{"formula": "gas-phase Rh(CH2CHCH2)3 + Si2H6 silylation product complex before separation into Rh(CH2CHCH2)2(SiH3) and SiH3CH2CHCH2", "case": "singlet state", "xc": "ωB97M-V//ωB97X-D3(BJ)", "remark": "not checked against measurements", "H_rel (298 K, separated reactants as zero) [kJ mol⁻¹]": -79.9}
{"formula": "product complex of the gas-phase reaction Zr(N(CH3)2)4 + SiH3NHSiH3 → Zr(N(SiH3)2)(N(CH3)2)3 + HN(CH3)2", "case": "singlet; second reactant: a molecular model of an imide bridge; surface modeled: silicon nitride", "xc": "ωB97M-V//ωB97X-D3(BJ)", "remark": "not checked against measurements", "H_rel (298 K, separated reactants as zero) [kJ mol⁻¹]": -103.7}
{"formula": "intermediate in the insertion reaction MoOCl3 + SiH2 → MoO(SiH2Cl)Cl2 in the gas phase", "case": "doublet, with both the old and the new bonds", "xc": "PW6B95-D3(BJ)//ωB97X-D3(BJ)", "remark": "not checked against measurements", "H_rel (298 K, separated reactants as zero) [kJ mol⁻¹]": -226.8}
{"formula": "post-reaction complex of the ligand exchange SiH2I2 + Al(CH3)3 → SiH2ICH3 + Al(CH3)2I in the gas phase", "case": "singlet state", "xc": "PW6B95-D3(BJ)//ωB97X-D3(BJ)", "remark": "not checked against measurements", "H_rel (298 K, separated reactants as zero) [kJ mol⁻¹]": -132.3}
{"formula": "prereaction complex for the ligand exchange CuCl(g) + SiH2Cl2(g) → CuH(g) + SiHCl3(g)", "case": "singlet state", "xc": "PBE0-D3(BJ)//ωB97X-D3(BJ)", "remark": "not checked against measurements", "H_rel (298 K, separated reactants as zero) [kJ mol⁻¹]": -87.7}
{"formula": "prereaction complex for the ligand exchange ScBr3(g) + SiH2Cl2(g) → ScBr2Cl(g) + SiH2BrCl(g)", "case": "singlet state", "xc": "PW6B95-D3(BJ)//ωB97X-D3(BJ)", "remark": "not checked against measurements", "H_rel (298 K, separated reactants as zero) [kJ mol⁻¹]": -69.5}
{"formula": "product complex of the gas-phase reaction Hf(CH3O)3Cp + SiH3OH → Hf(OSiH3)(CH3O)2Cp + CH3OH", "case": "singlet; second reactant: a molecular model of a lone silanol, in its smallest model; surface modeled: silica", "xc": "ωB97M-V//ωB97X-D3(BJ)", "remark": "not checked against measurements", "H_rel (298 K, separated reactants as zero) [kJ mol⁻¹]": -66.3}
{"formula": "prereaction complex for the ligand exchange YCl3(g) + Si2H6(g) → YHCl2(g) + SiH3SiH2Cl(g)", "case": "singlet state", "xc": "PBE0-D3(BJ)//ωB97X-D3(BJ)", "remark": "not checked against measurements", "H_rel (298 K, separated reactants as zero) [kJ mol⁻¹]": -49.4}
{"formula": "intermediate formed when TaBr5 undergoes gas-phase ligand exchange with AlH(CH3)2 to yield TaHBr4 and Al(CH3)2Br", "case": "2S+1 = 1, both reactant-side and product-side bonds present", "xc": "PW6B95-D3(BJ)//ωB97X-D3(BJ)", "remark": "not checked against measurements", "H_rel (298 K, separated reactants as zero) [kJ mol⁻¹]": -145.9}
{"formula": "reactant complex of the gas-phase reaction CoCp(CO) + Si(OH)(OSiH3)3 → CoH(OSi(OSiH3)3)Cp(CO)", "case": "triplet; second reactant: a molecular model of a lone silanol; surface modeled: silica", "xc": "PBE0-D3(BJ)//ωB97X-D3(BJ)", "remark": "not checked against measurements", "H_rel (298 K, separated reactants as zero) [kJ mol⁻¹]": -42.2}
{"formula": "product complex of the gas-phase silylation Ti(N(CH3)2)2Cl2 + SiH4 → Ti(N(CH3)2)(SiH3)Cl2 + HN(CH3)2", "case": "singlet state", "xc": "ωB97M-V//ωB97X-D3(BJ)", "remark": "not checked against measurements", "H_rel (298 K, separated reactants as zero) [kJ mol⁻¹]": 30.5}
{"formula": "the product complex of the gas-phase reaction Hf(CH3)2Cp2 + HOSiH2OSiH2OH → Hf(OSiH2OSiH2OH)(CH3)2Cp + CpH", "case": "singlet; second reactant: a molecular model of a pair of neighbouring silanols; surface modeled: silica", "xc": "PW6B95-D3(BJ)//ωB97X-D3(BJ)", "remark": "not checked against measurements", "H_rel (298 K, separated reactants as zero) [kJ mol⁻¹]": -46.7}
{"formula": "gas-phase encounter complex of HF and Si(OCH3)(OSiH3)3 leading to Si(OH)(OSiH3)3 and CH3F", "case": "singlet; second reactant: a molecular model of a methoxy group; surface modeled: silica", "xc": "r²SCAN-D4//ωB97X-D3(BJ)", "remark": "not checked against measurements", "H_rel (298 K, separated reactants as zero) [kJ mol⁻¹]": -36.5}
{"formula": "an intermediate of the gas-phase oxidative addition Ni(CO)3 + HI → NiHI(CO)3", "case": "singlet, with both the old and the new bonds", "xc": "r²SCAN-D4//ωB97X-D3(BJ)", "remark": "not checked against measurements", "H_rel (298 K, separated reactants as zero) [kJ mol⁻¹]": -41.7}
{"formula": "complex between the products Si(OCH3)3(CHCH2CH3) and Si(OH)(OSiH3)3 of the gas-phase reaction of Si(OCH3)3(CH2CH2CH3) with Si(O)(OSiH3)3", "case": "doublet; second reactant: a molecular model of a non-bridging oxygen, which is an Si-O radical; surface modeled: silica", "xc": "PW6B95-D3(BJ)//ωB97X-D3(BJ)", "remark": "not checked against measurements", "H_rel (298 K, separated reactants as zero) [kJ mol⁻¹]": -150.8}
{"formula": "reactant complex of the gas-phase reaction Al(CH3CH(CH3)O)(CH3)2 + Si(O)(OSiH3)3 → Al(CH3CH(CH2)O)(CH3)2 + Si(OH)(OSiH3)3", "case": "doublet; second reactant: a molecular model of a non-bridging oxygen, which is an Si-O radical; surface modeled: silica", "xc": "r²SCAN-D4//ωB97X-D3(BJ)", "remark": "not checked against measurements", "H_rel (298 K, separated reactants as zero) [kJ mol⁻¹]": -291.0}